Relaxed structures from a DFT study of interstitial Li at the intrinsic stacking fault on (111) in AlN (F-43m)

They can include metastable forms, forms that only their symmetry keeps from distorting, and reference structures, such as a clean host or a free molecule. Many lattices were held, and may come from another functional. Learned potentials proposed many of the starting structures, and made any amorphous part.

A periodic cell with the fault and a point defect at one site (132 Al, 1 Li and 132 N atoms, charge +1), relaxed in r2SCAN:
265
Lattice="9.2651 -5.3492 0 0 10.6984 0 0 0 27.6933" pbc="T T T"
Al 4.633 -2.674 0.019
Al 7.721 -2.674 0.019
Al 0 0.001 0.019
Al 3.089 0.001 0.02
Al 6.177 0 0.019
Al 1.544 2.675 0.02
Al 4.633 2.675 0.019
Al 7.721 2.675 0.019
Al 0 5.35 0.02
Al 3.088 5.35 0.02
Al 6.176 5.35 0.019
Al 1.544 8.025 0.019
N 4.633 -2.675 1.914
N 7.721 -2.675 1.914
N 0 0 1.914
N 3.088 0 1.914
N 6.177 0 1.914
N 1.544 2.674 1.914
N 4.633 2.674 1.914
N 7.721 2.674 1.914
N 0 5.349 1.914
N 3.088 5.349 1.914
N 6.177 5.349 1.914
N 1.544 8.024 1.914
Al 6.177 -3.566 2.537
Al 1.544 -0.892 2.537
Al 4.633 -0.892 2.537
Al 7.721 -0.892 2.537
Al 0 1.783 2.536
Al 3.088 1.783 2.536
Al 6.177 1.783 2.537
Al 1.544 4.457 2.536
Al 4.633 4.457 2.537
Al 7.721 4.457 2.537
Al 0 7.132 2.537
Al 3.089 7.132 2.537
N 6.177 -3.567 4.435
N 1.544 -0.893 4.435
N 4.633 -0.892 4.435
N 7.721 -0.892 4.435
N 0.001 1.783 4.433
N 3.088 1.783 4.433
N 6.177 1.782 4.435
N 1.544 4.456 4.434
N 4.633 4.457 4.435
N 7.721 4.457 4.435
N 0 7.131 4.435
N 3.088 7.132 4.435
Al 7.722 -4.458 5.051
Al 3.089 -1.784 5.053
Al 6.177 -1.784 5.053
Al 1.544 0.891 5.052
Al 4.632 0.891 5.051
Al 7.721 0.891 5.053
Al 0 3.565 5.052
Al 3.088 3.565 5.052
Al 6.177 3.565 5.053
Al 1.544 6.239 5.051
Al 4.632 6.24 5.053
Al 0 8.915 5.053
N 7.724 -4.457 6.951
N 6.177 -1.784 6.954
N 1.544 0.891 6.952
N 4.63 0.892 6.951
N 7.721 0.89 6.954
N 0 3.565 6.952
N 3.088 3.565 6.952
N 6.177 3.565 6.954
N 1.544 6.236 6.951
N 4.633 6.239 6.954
N 0 8.914 6.954
N 3.088 8.914 6.954
Al 7.722 -2.676 7.567
Al 0.001 0 7.566
Al 3.088 0 7.567
Al 6.173 0.001 7.564
Al 1.544 2.673 7.565
Al 4.632 2.674 7.566
Al 7.721 2.673 7.57
Al 0.001 5.347 7.567
Al 3.088 5.347 7.567
Al 6.181 5.35 7.563
Al 1.544 8.018 7.564
Al 4.633 8.022 7.57
N 7.724 -2.673 9.473
N 0.005 0 9.473
N 3.084 0 9.473
N 6.165 0.005 9.463
N 1.545 2.673 9.47
N 4.63 2.677 9.472
N 7.721 2.673 9.474
N -0.001 5.343 9.473
N 3.09 5.343 9.473
N 6.189 5.355 9.463
N 1.545 8.009 9.463
N 4.633 8.022 9.474
Al 6.18 -3.564 10.087
Al 4.628 -0.892 10.087
Al 7.704 -0.883 10.063
Al 0.003 1.783 10.083
Al 3.086 1.784 10.083
Al 6.174 1.785 10.087
Al 9.264 1.777 10.087
Al 1.545 4.453 10.083
Al 4.65 4.466 10.063
Al 7.726 4.457 10.087
Al 3.09 7.126 10.087
Al 1.545 9.786 10.063
N 6.189 -3.557 11.99
N 4.618 -0.888 11.99
N 7.671 -0.864 11.964
N 0.021 1.794 12.007
N 3.068 1.794 12.006
N 6.166 1.792 11.99
N 9.263 1.766 11.99
N 1.545 4.432 12.007
N 4.684 4.486 11.964
N 7.736 4.461 11.99
N 3.092 7.116 11.99
N 1.545 9.748 11.964
Al 9.173 -1.731 12.541
Al 1.545 0.785 12.542
Al 3.182 3.618 12.541
Al 7.725 -4.457 12.62
Al 6.155 -1.779 12.615
Al 4.63 0.892 12.62
Al 7.706 0.907 12.615
Al 9.259 3.544 12.615
Al 6.2 3.57 12.615
Al 1.545 6.236 12.62
Al 4.649 6.256 12.615
Al 3.096 8.893 12.615
Li 1.545 2.677 13.712
N 3.09 -1.773 14.499
N 6.187 -1.79 14.499
N 1.545 0.923 14.476
N 4.651 0.881 14.505
N 7.732 0.886 14.499
N 0.028 3.55 14.476
N 3.062 3.55 14.476
N 6.168 3.559 14.499
N 4.623 6.235 14.499
N 7.704 6.23 14.505
N 1.545 6.26 14.505
N 0 8.926 14.499
Al 1.545 -0.884 15.123
Al 4.644 -0.901 15.129
Al 7.729 -0.897 15.123
Al 6.19 1.777 15.129
Al 7.711 4.449 15.129
Al 4.626 4.453 15.123
Al -0.001 7.146 15.129
Al 3.091 7.146 15.129
Al 6.165 7.126 15.129
Al 9.207 -3.601 15.176
Al 3.148 1.749 15.176
Al 1.545 4.526 15.177
N 9.261 -3.569 17.027
N 1.545 -0.882 17
N 4.637 -0.892 17.007
N 7.73 -0.896 17
N 3.094 1.78 17.027
N 6.18 1.78 17.007
N 1.545 4.463 17.027
N 4.625 4.453 17
N 7.718 4.457 17.007
N 0.002 7.136 17.007
N 3.088 7.136 17.007
N 6.175 7.129 17.007
Al 3.09 -1.779 17.634
Al 6.181 -1.786 17.634
Al 4.645 0.885 17.648
Al 7.726 0.89 17.634
Al 6.175 3.563 17.634
Al 4.629 6.239 17.634
Al 7.71 6.234 17.648
Al 1.545 6.255 17.649
Al 0 8.919 17.634
Al 9.264 -1.782 17.651
Al 1.545 0.889 17.651
Al 3.092 3.567 17.651
N 3.089 -1.78 19.519
N 6.18 -1.783 19.52
N 1.545 0.893 19.529
N 4.636 0.89 19.528
N 7.723 0.891 19.52
N 0.001 3.567 19.529
N 3.089 3.567 19.529
N 6.175 3.566 19.519
N 1.545 6.245 19.528
N 4.632 6.24 19.519
N 7.719 6.24 19.528
N 0.001 8.918 19.519
Al 4.633 -2.674 20.155
Al 7.721 -2.675 20.163
Al -0.001 0 20.163
Al 3.091 0 20.163
Al 6.181 -0.001 20.161
Al 1.545 2.675 20.167
Al 4.635 2.674 20.163
Al 7.722 2.675 20.155
Al 6.174 5.348 20.16
Al 0.001 5.352 20.163
Al 3.089 5.351 20.163
Al 1.545 8.028 20.161
N 4.633 -2.674 22.042
N 7.721 -2.674 22.047
N 0 0.001 22.047
N 3.089 0.001 22.047
N 6.179 0 22.046
N 4.633 2.675 22.047
N 7.721 2.675 22.042
N 6.176 5.349 22.046
N 0.001 5.351 22.047
N 3.089 5.351 22.047
N 1.545 8.026 22.046
N 1.545 2.676 22.05
Al 6.176 -3.566 22.679
Al 1.545 -0.89 22.68
Al 4.634 -0.891 22.679
Al 7.722 -0.891 22.68
Al 0 1.784 22.681
Al 3.089 1.784 22.681
Al 6.178 1.783 22.679
Al 1.545 4.459 22.681
Al 4.632 4.458 22.68
Al 7.721 4.458 22.678
Al 0 7.134 22.679
Al 3.089 7.134 22.679
N 6.177 -3.565 24.567
N 1.544 -0.89 24.568
N 4.633 -0.891 24.567
N 7.721 -0.891 24.568
N 0 1.784 24.569
N 3.089 1.784 24.569
N 6.177 1.784 24.567
N 1.544 4.459 24.569
N 4.632 4.458 24.568
N 7.721 4.458 24.567
N 0 7.134 24.567
N 3.089 7.134 24.567
Al 7.721 -4.457 25.196
Al 3.089 -1.782 25.196
Al 6.177 -1.783 25.196
Al 1.544 0.892 25.197
Al 4.633 0.892 25.196
Al 7.722 0.892 25.196
Al 0 3.567 25.197
Al 3.089 3.567 25.197
Al 6.177 3.567 25.196
Al 1.544 6.242 25.196
Al 4.633 6.242 25.196
Al 0 8.917 25.196
N 7.721 -4.457 27.087
N 3.088 -1.782 27.087
N 6.177 -1.783 27.087
N 1.544 0.892 27.088
N 4.633 0.892 27.087
N 7.721 0.892 27.087
N 0 3.567 27.088
N 3.088 3.567 27.088
N 6.177 3.567 27.087
N 1.544 6.242 27.087
N 4.632 6.241 27.087
N 0 8.916 27.087

A periodic cell with the fault and a point defect at one site (132 Al, 1 Li and 132 N atoms, charge +1), relaxed in r2SCAN:
265
Lattice="9.2651 -5.3492 0 0 10.6984 0 0 0 27.6933" pbc="T T T"
Al 7.683 -2.662 0.012
Al 0.012 0.008 0.017
Al 6.163 0.008 0.017
Al 9.236 0.027 0.012
Al 7.757 2.687 0.012
Al 3.088 5.335 0.017
Al 6.205 5.377 0.011
Al 1.535 7.987 0.012
Al 4.64 7.987 0.012
Li 3.089 1.79 0.645
N 4.629 -2.672 1.903
N 7.724 -2.673 1.902
N -0.001 0 1.905
N 3.088 0.039 1.879
N 6.176 0 1.905
N 1.577 2.656 1.878
N 4.598 2.656 1.878
N 7.717 2.676 1.902
N 0.001 5.346 1.902
N 3.088 5.349 1.905
N 6.175 5.346 1.902
N 1.546 8.027 1.903
Al 6.176 -3.566 2.543
Al 1.541 -0.887 2.537
Al 4.635 -0.887 2.537
Al 7.72 -0.891 2.543
Al 0.002 1.779 2.537
Al 6.174 1.779 2.537
Al 1.548 4.458 2.537
Al 4.627 4.458 2.537
Al 7.721 4.458 2.542
Al -0.001 7.133 2.543
Al 3.088 7.132 2.543
Al 3.087 1.782 2.719
N 6.176 -3.566 4.428
N 1.547 -0.886 4.427
N 4.629 -0.886 4.427
N 7.721 -0.892 4.429
N 0.006 1.783 4.427
N 6.17 1.783 4.427
N 1.547 4.453 4.427
N 4.629 4.452 4.427
N 7.72 4.457 4.429
N 0 7.132 4.428
N 3.088 7.133 4.429
N 3.088 1.783 4.527
Al 7.72 -4.458 5.066
Al 3.088 -1.784 5.068
Al 6.177 -1.783 5.066
Al 1.525 0.88 5.103
Al 4.652 0.88 5.103
Al 7.721 0.891 5.066
Al 0 3.566 5.068
Al 3.088 3.588 5.103
Al 6.177 3.566 5.068
Al 9.264 3.566 5.066
Al 1.544 6.242 5.066
Al 4.632 6.241 5.066
N 7.721 -4.459 6.952
N 3.089 -1.781 6.954
N 6.178 -1.783 6.952
N 1.539 0.888 6.976
N 4.638 0.888 6.976
N 7.721 0.89 6.952
N 0.002 3.565 6.954
N 3.089 3.572 6.976
N 6.175 3.565 6.954
N 1.545 6.241 6.953
N 4.632 6.241 6.953
N 0 8.915 6.953
Al 4.634 -2.674 7.589
Al 7.722 -2.676 7.589
Al 3.089 -0.003 7.603
Al 6.183 -0.004 7.6
Al 1.542 2.675 7.603
Al 4.635 2.675 7.603
Al 7.721 2.673 7.589
Al 0.001 5.349 7.589
Al 6.176 5.349 7.589
Al 9.259 5.345 7.6
Al 3.089 5.356 7.6
Al 1.544 8.024 7.589
N 4.633 -2.674 9.478
N 7.722 -2.676 9.478
N 3.089 -0.002 9.487
N 6.181 -0.003 9.485
N 1.544 2.674 9.487
N 4.634 2.674 9.487
N 7.721 2.673 9.477
N 0.002 5.348 9.478
N 6.176 5.348 9.478
N 9.262 5.347 9.485
N 3.089 5.352 9.485
N 1.545 8.024 9.478
Al 6.177 -3.567 10.111
Al 4.635 -0.893 10.116
Al 7.724 -0.894 10.114
Al -0.001 1.781 10.116
Al 3.089 1.782 10.118
Al 6.179 1.781 10.116
Al 1.545 4.459 10.116
Al 4.633 4.459 10.116
Al 7.718 4.455 10.114
Al 0.001 7.132 10.111
Al 3.089 7.135 10.114
Al 1.543 9.806 10.116
N 6.177 -3.567 12.001
N 1.544 -0.892 12.004
N 4.634 -0.892 12.004
N 7.723 -0.893 12.003
N 0 1.782 12.004
N 3.089 1.783 12.006
N 6.178 1.782 12.004
N 1.545 4.458 12.004
N 4.633 4.458 12.004
N 7.72 4.456 12.003
N 0.001 7.132 12.001
N 3.089 7.134 12.003
Al 3.089 -1.783 12.632
Al 6.178 -1.784 12.632
Al 1.544 0.891 12.632
Al 4.633 0.891 12.633
Al 7.722 0.891 12.631
Al 0.001 3.565 12.632
Al 3.089 3.566 12.633
Al 6.176 3.565 12.632
Al 1.545 6.241 12.632
Al 4.633 6.241 12.632
Al 7.721 6.24 12.631
Al 0 8.915 12.631
N 7.721 -4.458 14.513
N 3.089 -1.783 14.514
N 6.178 -1.784 14.513
N 1.544 0.891 14.514
N 4.633 0.891 14.514
N 7.722 0.891 14.513
N 0.001 3.566 14.514
N 3.089 3.566 14.514
N 6.177 3.566 14.514
N 1.544 6.241 14.513
N 4.633 6.241 14.513
N 0 8.915 14.513
Al 6.177 -3.566 15.129
Al 1.544 -0.892 15.128
Al 4.633 -0.892 15.129
Al 7.721 -0.892 15.129
Al 0 1.783 15.128
Al 3.089 1.783 15.128
Al 6.177 1.783 15.129
Al 1.544 4.458 15.129
Al 4.633 4.458 15.129
Al 7.721 4.457 15.128
Al 0 7.132 15.129
Al 3.089 7.132 15.129
N 6.177 -3.566 17.014
N 1.544 -0.892 17.013
N 4.633 -0.892 17.013
N 7.721 -0.891 17.013
N 0 1.783 17.013
N 3.088 1.783 17.012
N 6.177 1.783 17.013
N 1.544 4.458 17.013
N 4.633 4.458 17.013
N 7.721 4.458 17.013
N 0 7.132 17.014
N 3.088 7.132 17.014
Al 7.721 -4.458 17.624
Al 3.088 -1.783 17.624
Al 6.177 -1.783 17.624
Al 1.544 0.892 17.622
Al 4.632 0.892 17.623
Al 7.721 0.892 17.624
Al 0 3.566 17.624
Al 3.088 3.566 17.623
Al 6.177 3.566 17.624
Al 1.544 6.241 17.624
Al 4.633 6.241 17.624
Al 0 8.915 17.624
N 7.72 -4.458 19.522
N 3.088 -1.783 19.522
N 6.177 -1.783 19.522
N 1.545 0.892 19.52
N 4.632 0.892 19.52
N 7.721 0.892 19.522
N -0.001 3.567 19.522
N 3.088 3.566 19.52
N 6.176 3.566 19.522
N 1.544 6.241 19.522
N 4.632 6.241 19.522
N -0.001 8.916 19.522
Al 4.633 -2.674 20.14
Al 7.721 -2.675 20.14
Al 0.001 0.001 20.137
Al 3.088 0.001 20.138
Al 6.175 0.001 20.137
Al 1.544 2.675 20.138
Al 4.632 2.675 20.138
Al 7.72 2.675 20.14
Al 0 5.35 20.14
Al 3.088 5.348 20.137
Al 6.176 5.35 20.14
Al 1.544 8.025 20.14
N 4.632 -2.674 22.042
N 7.721 -2.674 22.042
N 0.003 0.003 22.037
N 3.088 0.001 22.039
N 6.172 0.003 22.037
N 1.544 2.675 22.038
N 4.631 2.675 22.039
N 7.72 2.675 22.042
N 0 5.35 22.042
N 3.088 5.345 22.037
N 6.175 5.349 22.042
N 1.544 8.025 22.042
Al 7.715 -0.888 22.648
Al 7.726 4.462 22.648
Al 3.088 7.126 22.648
Al 6.176 -3.566 22.658
Al 1.545 -0.889 22.654
Al 4.631 -0.889 22.654
Al 0.002 1.784 22.654
Al 3.088 1.784 22.652
Al 6.174 1.784 22.654
Al 1.545 4.456 22.654
Al 4.631 4.456 22.654
Al -0.001 7.133 22.658
N 7.703 -0.881 24.548
N 7.737 4.468 24.547
N 3.087 7.113 24.548
N 6.176 -3.565 24.563
N 1.551 -0.888 24.562
N 4.624 -0.888 24.562
N 0.005 1.789 24.562
N 3.087 1.784 24.555
N 6.17 1.789 24.562
N 1.542 4.451 24.562
N 4.632 4.45 24.562
N -0.001 7.133 24.563
Al 9.241 -1.769 25.143
Al 6.199 3.58 25.143
Al 3.088 8.89 25.144
Al 7.726 -4.451 25.175
Al 6.167 -1.78 25.175
Al 1.551 0.897 25.177
Al 4.624 0.897 25.177
Al 7.714 0.899 25.175
Al 3.087 3.558 25.178
Al 1.541 6.233 25.176
Al 4.634 6.233 25.176
Al 0.008 8.918 25.175
N 9.184 -1.736 27.044
N 6.256 3.613 27.044
N 3.088 8.825 27.044
N 7.741 -4.438 27.077
N 6.149 -1.774 27.077
N 1.581 0.915 27.104
N 4.593 0.915 27.105
N 7.699 0.912 27.077
N 3.087 3.522 27.105
N 1.537 6.214 27.077
N 4.638 6.214 27.077
N 0.026 8.924 27.077
Al 3.087 -0.166 27.644
Al 1.397 2.759 27.643
Al 4.778 2.759 27.642

A periodic cell with the fault and a point defect at one site (132 Al, 1 Li and 132 N atoms, charge +1), relaxed in r2SCAN:
265
Lattice="9.2651 -5.3492 0 0 10.6984 0 0 0 27.6933" pbc="T T T"
Al 7.714 -2.67 0.005
Al 6.19 -0.001 0.007
Al 9.261 0.011 0.007
Al 4.642 2.679 0.005
Al 7.715 2.664 0.007
Al 6.166 5.348 0.007
Al 3.095 5.36 0.007
Al 1.545 8.015 0.005
Al 4.641 8.014 0.007
Li 1.546 0.891 1.27
N 7.699 -2.661 1.905
N 0.028 0.015 1.895
N 3.063 0.015 1.895
N 6.168 0.009 1.904
N 9.264 -0.014 1.904
N 1.546 2.643 1.895
N 4.657 2.688 1.905
N 7.735 2.679 1.904
N 3.092 5.335 1.904
N 6.189 5.358 1.904
N 1.546 7.997 1.906
N 4.621 8.028 1.904
Al 4.63 -0.889 2.539
Al 7.709 -0.88 2.543
Al 6.195 1.789 2.543
Al 9.263 1.765 2.543
Al 1.546 4.453 2.539
Al 4.647 4.469 2.543
Al 7.726 4.46 2.539
Al 3.094 7.115 2.543
Al 6.162 7.138 2.543
Al 9.191 -3.523 2.599
Al 3.165 1.826 2.599
Al 1.546 9.72 2.599
N 6.175 -3.564 4.431
N 4.628 -0.888 4.427
N 7.719 -0.89 4.431
N 6.18 1.785 4.431
N 1.545 4.451 4.426
N 4.636 4.459 4.431
N 7.728 4.461 4.427
N 0.001 7.13 4.431
N 3.089 7.13 4.431
N 9.259 -3.561 4.453
N 3.097 1.788 4.453
N 1.545 9.799 4.453
Al 6.176 -1.782 5.069
Al 9.263 -1.772 5.081
Al 1.545 0.892 5.077
Al 4.645 0.89 5.081
Al 7.722 0.892 5.072
Al 3.093 3.577 5.081
Al 6.18 3.568 5.068
Al 9.259 3.558 5.081
Al 1.545 6.238 5.068
Al 4.634 6.241 5.072
Al 7.711 6.239 5.081
Al 3.097 8.907 5.081
N 7.72 -4.458 6.961
N 3.091 -1.784 6.961
N 6.176 -1.782 6.955
N 1.545 0.893 6.958
N 4.635 0.892 6.961
N 7.721 0.893 6.957
N 0 3.569 6.961
N 3.089 3.569 6.961
N 6.178 3.567 6.954
N 9.264 3.566 6.961
N 1.545 6.241 6.954
N 4.633 6.242 6.957
Al 4.635 -2.675 7.596
Al 7.72 -2.673 7.595
Al 0 0 7.596
Al 3.09 0 7.596
Al 6.179 0 7.596
Al 1.545 2.677 7.596
Al 4.634 2.676 7.595
Al 7.72 2.675 7.596
Al 6.175 5.349 7.596
Al 0 5.352 7.596
Al 3.089 5.352 7.596
Al 1.545 8.023 7.595
N 4.633 -2.673 9.482
N 7.721 -2.673 9.481
N 0 0.001 9.482
N 3.088 0.001 9.481
N 6.177 0.001 9.482
N 1.544 2.676 9.482
N 4.632 2.676 9.481
N 7.72 2.676 9.482
N 0 5.351 9.481
N 3.088 5.351 9.481
N 6.176 5.35 9.481
N 1.544 8.025 9.481
Al 6.177 -3.565 10.116
Al 1.544 -0.89 10.115
Al 4.633 -0.89 10.116
Al 7.721 -0.89 10.116
Al 0 1.785 10.116
Al 3.088 1.784 10.115
Al 6.176 1.784 10.116
Al 1.544 4.46 10.116
Al 4.632 4.459 10.115
Al 7.72 4.459 10.116
Al 0 7.134 10.115
Al 3.088 7.134 10.115
N 6.176 -3.565 12.003
N 9.264 -3.565 12.003
N 1.543 -0.89 12.003
N 4.631 -0.89 12.003
N 7.72 -0.89 12.003
N 3.087 1.785 12.003
N 6.176 1.784 12.003
N 9.264 1.785 12.003
N 1.543 4.459 12.003
N 4.632 4.459 12.003
N 7.72 4.459 12.003
N 3.087 7.134 12.003
Al 7.72 -4.456 12.633
Al 3.087 -1.782 12.633
Al 6.176 -1.782 12.633
Al 9.264 -1.782 12.633
Al 1.543 0.893 12.633
Al 4.632 0.893 12.633
Al 7.72 0.893 12.633
Al 3.088 3.568 12.633
Al 6.176 3.567 12.633
Al 1.543 6.242 12.633
Al 4.632 6.242 12.633
Al -0.001 8.917 12.633
N 7.72 -4.456 14.514
N 3.087 -1.782 14.513
N 6.175 -1.782 14.514
N 9.264 -1.782 14.514
N 1.543 0.893 14.513
N 4.631 0.893 14.514
N 7.719 0.893 14.514
N 3.087 3.567 14.514
N 6.175 3.567 14.514
N 9.264 3.568 14.513
N 1.543 6.242 14.513
N 4.631 6.242 14.513
Al 6.175 -3.565 15.13
Al 9.264 -3.565 15.13
Al 1.543 -0.89 15.13
Al 4.631 -0.89 15.13
Al 7.72 -0.89 15.13
Al 3.087 1.784 15.13
Al 6.175 1.784 15.13
Al 9.264 1.784 15.129
Al 1.543 4.459 15.13
Al 4.631 4.459 15.129
Al 7.72 4.459 15.13
Al 3.087 7.134 15.129
N 6.176 -3.565 17.013
N 9.264 -3.565 17.013
N 1.543 -0.89 17.013
N 4.632 -0.891 17.013
N 7.72 -0.891 17.013
N 3.087 1.784 17.013
N 6.175 1.784 17.013
N 9.264 1.784 17.013
N 1.543 4.459 17.013
N 4.631 4.459 17.013
N 7.719 4.458 17.013
N 3.087 7.134 17.013
Al 7.72 -4.457 17.625
Al 3.087 -1.782 17.625
Al 6.176 -1.782 17.625
Al 9.264 -1.782 17.625
Al 1.543 0.892 17.625
Al 4.631 0.892 17.625
Al 7.72 0.892 17.624
Al 3.087 3.567 17.625
Al 6.175 3.567 17.625
Al 9.264 3.567 17.625
Al 1.543 6.242 17.624
Al 4.631 6.242 17.624
N 7.72 -4.457 19.521
N 3.087 -1.782 19.521
N 6.177 -1.783 19.522
N 1.543 0.892 19.522
N 4.631 0.892 19.521
N 7.72 0.892 19.521
N -0.001 3.566 19.522
N 3.087 3.567 19.521
N 6.175 3.566 19.522
N 9.264 3.567 19.521
N 1.543 6.242 19.521
N 4.632 6.241 19.521
Al 4.631 -2.674 20.138
Al 7.721 -2.675 20.14
Al -0.001 0.001 20.14
Al 3.087 0.001 20.14
Al 6.176 0.001 20.138
Al 1.543 2.675 20.14
Al 4.631 2.675 20.14
Al 7.72 2.675 20.138
Al -0.001 5.35 20.138
Al 3.087 5.35 20.138
Al 6.176 5.35 20.138
Al 1.543 8.025 20.139
N 4.631 -2.674 22.038
N 7.722 -2.675 22.041
N 0 0.001 22.041
N 3.087 0.001 22.041
N 6.176 0.001 22.038
N 1.544 2.674 22.041
N 4.632 2.674 22.041
N 7.722 2.675 22.038
N -0.001 5.349 22.038
N 3.088 5.348 22.038
N 6.177 5.35 22.038
N 1.544 8.025 22.04
Al 6.175 -3.565 22.652
Al 1.544 -0.891 22.656
Al 4.633 -0.891 22.652
Al 7.719 -0.89 22.652
Al 0 1.783 22.656
Al 3.088 1.783 22.656
Al 6.178 1.785 22.652
Al 1.544 4.458 22.652
Al 4.634 4.459 22.652
Al 7.721 4.458 22.653
Al 0 7.131 22.652
Al 3.088 7.13 22.652
N 6.173 -3.563 24.554
N 1.545 -0.891 24.565
N 4.631 -0.89 24.556
N 7.716 -0.89 24.554
N 0.001 1.783 24.565
N 3.088 1.783 24.565
N 6.181 1.786 24.554
N 1.545 4.456 24.556
N 4.638 4.46 24.554
N 7.723 4.459 24.556
N 0.001 7.127 24.554
N 3.088 7.127 24.554
Al 6.175 -1.782 25.174
Al 9.258 -1.776 25.162
Al 1.545 0.892 25.174
Al 4.642 0.895 25.162
Al 7.721 0.891 25.173
Al 3.097 3.573 25.162
Al 6.18 3.568 25.174
Al 9.264 3.556 25.162
Al 1.545 6.238 25.174
Al 4.633 6.241 25.173
Al 7.712 6.244 25.162
Al 3.091 8.905 25.162
N 6.175 -1.782 27.077
N 9.251 -1.769 27.065
N 1.545 0.891 27.107
N 4.654 0.897 27.065
N 7.722 0.891 27.076
N 9.261 3.546 27.066
N 3.105 3.581 27.065
N 6.181 3.567 27.077
N 1.545 6.238 27.077
N 4.634 6.24 27.076
N 7.702 6.246 27.066
N 3.095 8.895 27.065
Al 3.163 -0.043 27.638
Al 1.546 2.759 27.638
Al 9.193 5.306 27.638
